Calculated properties

When the Ir3Nb (311) surface (Pm-3m) (7.0 Å thick film) is calculated with DFT-HSE06 (remark: doubtful: it includes the strain energy of another functional's geometry), the surface energy σ is 3.68 J/m².

We ran DFT-r2SCAN on the Co2Fe7 (0001) surface (P-3m1) (21.8 Å thick film) and found that its surface energy σ is 3.08 J/m².

When the CoGaMn (100) surface (I4mm) (7.4 Å thick film) is calculated with HSE12 (remark: doubtful: it includes the strain energy of another functional's geometry), the surface energy σ is 1.67 J/m².

We ran DFT (LDA) on the BrI4Na5 (001) surface (I4/mmm) (15.8 Å thick film) (remark: doubtful: it includes the strain energy of another functional's geometry) and found that its surface energy σ is 0.20 J/m².

We ran DFT-PBEsol on the (010) surface of Y6AuSe5 (C2/m) (6.1 Å film) and found that its surface energy σ is 1.07 J/m².

We ran MACE-MPA-0 (machine-learned potential) on the (001) surface of GeSi2O6 (C2/c) (9.0 Å film) and found that its surface energy σ is 1.67 J/m².

When the NbRhTaTi (110) surface (P4mm) (6.7 Å thick film) is calculated with DFT-PBEsol, the surface energy σ is 2.48 J/m².

We ran HSE12s on the MgNiSn2 (100) surface (Cmmm) (6.9 Å thick film) (remark: doubtful: it includes the strain energy of another functional's geometry) and found that its surface energy σ is 0.82 J/m².